an extra Mo atom in amorphous Ge2As3Se5, charge +2, mean over cells' lowest sites by DFT-r2SCAN (remark: this method missed its lab check; a learned potential made the glass; the guest binds to a flaw of the glass in some cells) -> distance from Mo to its nearest atom 2.50 Å
In-Ga-Zn oxide (amorphous, 1:3:6 metal atomic ratio), O atom (bonded to 4 Zn; 3.72 Å from the defect) at an O vacancy holding two H (charge +2; as one H on metal and a hydroxyl; the missing O was bonded to 2 Ga and 1 Zn; nearest metals Ga at 1.8 Å, Ga at 1.9 Å, Zn at 2.6 Å, Zn at 3.2 Å and Ga at 3.4 Å) by DFT-r2SCAN (remark: not checked against measurements; a learned potential made the glass; without the cell's charged background, about 0.2 eV higher per unit of positive charge; with the core hole its sign may differ) -> initial-state O 1s binding-energy shift (relative to its element's mean in the defect-free film) 0.31 eV, initial-state O 1s binding-energy shift (relative to the same atom without the defect) 0.14 eV
C11b-WSi₂ (114)[11̄0] STGB with interstitial O, one solute per 0.82 nm² of boundary area by RPBE (remark: not checked against measurements) -> Rice-Wang change in the work of separation per solute atom (negative if embrittling) (solute at its most stable site on either fracture surface) -2.52 eV
aniline adsorbed on β-Si3N4(0001) with 6.0 Si-H and 6.0 NH per nm², coverage 0.67 per nm², intact by r2SCAN+rVV10 -> shortest hydrogen bond (N-H···N, from the surface's H to the acceptor) 2.13 Å